DFT results

| Crystal | Symmetry | System | Theory | Theoretical Eg [eV] |
|---|---|---|---|---|
| monoclinic SnMgGeO3 | #8 | - | r2SCANh | 2.67 |
| tetragonal Sn5AgSb4(100) surface | #139 | 12.0 Å film | r2SCAN+D3(BJ)-ATM | 0.00 |
| tetragonal Mg4Ca4Si3Ge | #107 | - | DFT-LDA | 0.00 |
| trigonal CdBeSSe(11-20) surface | #156 | 5.7 Å film | HISS | 3.44 |
| VPt8 | I4/mmm | - | HISS | 0.00 |
| monoclinic In4S2Se3Te | #6 | 2D sheet, 2 layers | DFT-LDA | 0.00 |
| KI2 | C2/m | - | r2SCAN meta-GGA | 2.05 |
| SrHOBr | P63mc | - | HSE06 hybrid DFT | 5.71 |
| cubic InPdPtY(110) surface | #216 | 7.1 Å film | HSE06 hybrid DFT | 0.00 |
| monoclinic Hg2SnCs2Te4(010) surface | #12 | 9.4 Å film | HISS+SOC | 1.41 |
| orthorhombic MoTa2N3(010) surface | #26 | 8.9 Å film | HISS | 0.00 |
| hexagonal RuZr6Te2 | #189 | - | rMS-RPBEl | 0.00 |